Calculated properties

r²SCAN+rVV10 gives Mn_5 cluster supported on a MoSe₂ monolayer (lowest-energy geometry found, no chemical reaction with the support) (remark: this method missed its lab check; rests on an intact structure that is metastable against reacting with the surface; its magnetic state differs between methods) a binding energy per atom against isolated adatoms (positive if bound) of 0.80 eV, an energy to detach one atom as an isolated adatom of 1.16 eV, a binding energy per atom against free atoms (positive if bound) of 1.68 eV and an energy to split into adsorbed clusters of 3 and 2 atoms of 1.65 eV.
hybrid DFT (HSE06) predicts that a Ba atom occupying a Hf lattice site complexed with an O vacancy in m-HfO₂ (charge -1, spin 1/2, on the O site with 3 Hf at a mean 2.08 Å, about C1 symmetry, nucleus: Hf with 7 O at 2.03 to 2.26 Å, 3.5 Å from the atom with the most spin) has a net spin on the atom (in its Voronoi cell) of 0.007 electrons and a net d spin on the atom (in its PAW sphere) of 0.005 electrons.
r²SCAN+rVV10 predicts that the etch step *GeF2 + *O + HF(g) + HF(g) → *GeF2-F + *O-H + HF(g) (HF splitting its H-F bond over GeF2 and O, with a second HF as the proton's relay) on fluorinated rutile GeO2(110), with 5.6 terminal F and 5.6 bridging F per nm² (at a site with one Ge that starts bonded to O at 1.84, O at 1.84, O at 1.86, O at 1.86, F at 1.92 and F at 1.92 Å, 1.07 nm² cell) (remark: not checked against measurements; other bonds change too; sensitive to the slab's thickness; the product isn't quite the equation's) has a reverse barrier (from the adsorbed products) of 0.14 eV.
rev-vdW-DF2//r²SCAN+rVV10 predicts that the reaction Si(OCH3)4* + 4 H* (on O) → Si vacancy holding 4 H + Si(OCH3)4(g) at a top Si atom (originally bonded to 4 O) on a-SiO₂ with free OH at 1.4 per nm² (surface unit cell of 1.45 nm²) (remark: not checked against measurements; a state may be metastable; another Si also takes a fifth neighbour, which the equation doesn't show; one patch of a glass that a learned potential made; the site is in a strained three-membered ring; the surface is metastable, as it has a lower form) has a desorption energy of the etch product of 1.60 eV.
ωB97M-V/C-PCM//B3LYP-D4 gives HBr attack on an AlCl₂(H₂O)-SbH₂ cluster representing AlSb with Al–Sb bond rupture in aqueous medium (3 additional explicit water molecules, 1 M preassociated etchant, direct pathway without adduct formation) (remark: this method missed its lab check; the change with temperature is unreliable; the metal has fewer neighbors than in many solids, so may react far more easily than its film; the metal may hold too few waters; ωB97M-V's barriers on metals are below measured ones) a log10 of the Eyring rate per bond in s⁻¹ (80 °C, 1 mol/L of preassociated etchant) of 3.5.
DFT (r2SCAN) predicts that In on P's site near the interface of Al2O3 on In-terminated InP(001) (1.1 Å into the InP from interface 2, the lower cation-terminated (001) face of InP against Al2O3, at a site bonded to 4 In) (remark: one site in one model; shallow levels aren't counted; includes a wider rearrangement of the stack) has a stable charge with the Fermi level at the VBM of InP of 4 e and a stable charge with the Fermi level at the CBM of InP of 0.00 e.
r²SCAN+rVV10 predicts that the band of the C-C stretch of CH bonded to two C and Co (the lower in wavenumber of 2 such; one mode per cell) at the reacting site after the step CoCp(CO)2 → Co(C5H5)(CO)* + CO* on bare Rh(111) (1.0 nm² cell) (remark: such values missed their lab check in r2SCAN+rVV10; the product may have lower forms) has a harmonic wavenumber of 1133 cm-1 and a harmonic wavenumber with D in place of H of 1075 cm-1.
DFT (r2SCAN) predicts that a pair of nitrogen interstitials in Al1 Ru1 in Pm-3m (CsCl structure type, 108-site supercell model, r = 4.24 Å, 1 common host neighbor, both N atoms next to 2 Al and 4 Ru) (remark: not checked against measurements) has a binding energy (positive if they attract) of -0.054 eV.
DFT (PBEsol) predicts that diffusion of the pair of substitutional S and a vacancy on Si sites along the coincidence interface of tetragonal WSi2(110) with Ti-terminated TiN(111) (4:9 coincidence cell, rotation angle 0.2°, TiN strained by 1.2% and 0.4%) (remark: the same calculation in r2SCAN missed its lab check; an idealized interface) has a migration barrier (along [-111]) of 3.24 eV, a migration barrier (in the plane, perpendicular to [-111]) of 3.24 eV, a migration barrier in the easiest direction minus the bulk's of 2.02 eV and a migration barrier in the easiest direction minus the bulk's, plus the segregation energy of 0.24 eV.
PBEsol on r²SCAN geometries predicts that Ti-site Ag in amorphous TiN (sample mean, one value per site) (remark: not checked against measurements; a learned potential made the glass; only 2 sites gave a value; sites were chosen for an easy hop of the host's atom) has a binding energy to a neighbouring Ti vacancy (positive if they attract) of -0.37 eV.
harmonic transition-state theory on optB88-vdW//rev-vdW-DF2 predicts that the reaction TiI4* → TiI3* + I* on Al-terminated γ-TiAl(110) precovered with 3.7 CH3CH(CH2)CH3 per nm² (1.37 nm² surface supercell) (remark: the same calculation in rev-vdW-DF2 missed its lab check on clean surfaces' barriers; the surface itself rearranges; an adsorbed state may be short-lived; the layer rearranges into a higher form than its reference, and a lower one may exist; may include a further rebuilding of the surface; may be too fast, as any rise to the separated fragments isn't counted; DFT didn't follow the whole path) has a log10 of the forward rate constant in s⁻¹ (200 °C) of -5.2, a log10 of the forward rate constant in s⁻¹ (300 °C) of -2.3 and a log10 of the forward rate constant in s⁻¹ (400 °C) of -0.2.
DLPNO-CCSD(T)/CBS//B3LYP-D4 plus ωB97M-V/SMD solvation gives the aqueous cleavage of the Si-C bond of SiF₃-CH₂Cl (a cluster model of a low-k film, as made or after a plasma) by water (associative route in pure H₂O, 3 explicit waters in addition to the reactants) (remark: this method missed its lab check; no saddle was found, so a constrained structure stands in for it) a Gibbs energy of the first transition state relative to the separated reactants (Si-O forms, 25 °C) of 24.0 kJ/mol.